First-principles data

compound	space group	case	method	remark	result	observed
caesium hexachlorogermanate (Cs2GeCl6)	Fm-3m	(111)-oriented surface, slab thickness = 17.1 Å	GGA-PBE	-	ionization energy 6.5 eV	-
ZrHfCO(11-20) surface	R3m	slab thickness = 6.5 Å	MACE-MPA-0 (machine-learned potential)	-	surface energy 2.1 J/m2	-
MoWN2	Imm2	-	MACE-MPA-0 (machine-learned potential)	-	volume 10 Å³/atom	-
GaB5P3As3	P3m1	Pb substituting for B (site 3 of 5), 1 in 15	DFT-LDA	doubtful: it includes the strain energy of another functional's geometry	substitution energy 3.2 eV	-
hexagonal trisodium antimonide(0001) surface	-	slab thickness = 18.9 Å	HSE06 hybrid DFT	-	computed band gap 1.1 eV	bulk Na3Sb (α, P63/mmc): band gap 1.1 eV
ZrHfCN	P3m1	-	PET-MAD-S 1.6 (machine-learned potential)	-	shear modulus (Hill average) 141.2 GPa; Young's modulus (Hill average) 349.5 GPa; elastic constant C11 440.4 GPa; elastic constant C12 114.8 GPa; elastic constant C13 96.07 GPa; elastic constant C33 502.7 GPa	-
Mg2SnSiO6	R3	-	DFT-LDA	-	computed widest gap near the Fermi level 3.433 eV; computed gap between filled and empty levels 3.433 eV	-
TiHfCl8	P2	niobium-for-titanium substitution, 1 of 4 replaced	PBE+D3(BJ)	-	lattice constant a 6.086 Å; lattice constant b 7.354 Å; lattice constant c 6.250 Å; mean distance from the doped site to its 6 nearest neighbours 2.436 Å; change in volume per atom 0.683 %	-
Sn2S2SeTe	P3m1	bismuth-for-tellurium substitution, biaxially strained by +1% in the ordered crystal's own (0001) plane, 1 out of 4	PBE+D3(BJ)	-	density of states within about 0.4 eV of the Fermi level 0.390 states/eV per atom	-
ZnMn	Pm-3m	nickel-for-manganese substitution, Ni doping level: 12.5%	GGA-PBEsol	-	density of states within about 0.4 eV of the Fermi level 0.614 states/eV per atom; spin polarisation near the Fermi level -44.98 %; net spin moment of the cell 19.17 μB; largest spin moment on one atom 2.808 μB	-
AlScN2(110) surface	P4/mmm	slab thickness = 4.3 Å	GGA-PBE	-	computed band gap 1.0 eV	-
AlB2P2As(11-20) surface	P3m1	slab thickness = 6.7 Å	r2SCAN meta-GGA	doubtful: it includes the strain energy of another functional's geometry	surface energy 0.7 J/m2	-